SrCuSF (P4/nmm), (101) slab, outermost layer Sr, subsurface CuF, from the bulk band edges; r²SCAN; IP: 2.42 eV
Rb₂ZrMo₃O₁₂ (C2/c), (110) slab, outermost layer O (out of RbMoO), subsurface 2 O, RbMo (out of RbMoO) and RbO, from the bulk band edges; HSE06; IP: 8.81 eV